Q: What does DFT-LDA give for SnS (P21/m)?
A: The m_h* (harmonic average over directions) is 0.169 m0.
In experiments on SnS (orthorhombic, Pnma), the hole mass is 0.95 m_e (density-of-states).

Task: estimate the DFT-LDA result for H7 Sr1 Ta1 (P21/m).
Answer: m_h* (harmonic average over directions) 1.141 m0

Q: What does DFT-LDA give for I1 Li6 O5 P1 (F-43m) ((001)-plane biaxial strain: +2%) (remark: doubtful)?
A: The m_h* (harmonic average over directions) is 2.846 m0.

Task: estimate the rev-vdW-DF2 result for Br6 Mg1 Sr2 (C2/m).
Answer: m_h* (harmonic average over directions) 1.414 m0, G_H 12.76 GPa, Young's modulus E in the Hill approximation 32.68 GPa and Poisson's ratio (Hill) 0.281

Task: estimate the r²SCAN+rVV10 result for montroydite (HgO) (Pnma) (-1.5% uniaxial strain along [100]) (remark: doubtful).
Answer: m_h* (harmonic average over directions) 1.218 m0

Q: What does r2SCAN meta-GGA give for Ag2 Be1 Se4 Sn1 (I-4)?
A: The m_h* (harmonic average over directions) is 0.342 m0.

Task: estimate the r2SCAN meta-GGA result for Br2 Ge1 Se1 Sr4 (P2/m) (remark: doubtful: the gap is so narrow that the bands may be inverted).
Answer: m_h* (harmonic average over directions) 0.309 m0

Q: What does DFT (PBEsol) give for Rb2KAg3Sb2 (R-3m)?
A: The m_h* (harmonic average over directions) is 0.695 m0, the G_H is 7.69 GPa, the Young's modulus E in the Hill approximation is 20.46 GPa, the C11 is 34.17 GPa and the C12 is 11.97 GPa.

Task: estimate the DFT (PBEsol) result for La2 Mo1 O6 (I-42m) (pressurized to 6 GPa) (remark: doubtful).
Answer: m_h* (harmonic average over directions) 1.968 m0

Q: What does r2SCAN meta-GGA give for Cd1 Mg2 Te5 Zn2 (I-4m2)?
A: The m_h* (harmonic average over directions) is 0.351 m0.

Task: estimate the DFT (PBEsol) result for As2 Ba3 Bi1 Na3 (P-62m) (pressurized to 1.5 GPa).
Answer: m_h* (harmonic average over directions) 0.217 m0

Task: estimate the DFT-LDA result for Cu1 H1 S1 (Aem2).
Answer: m_h* (harmonic average over directions) 0.524 m0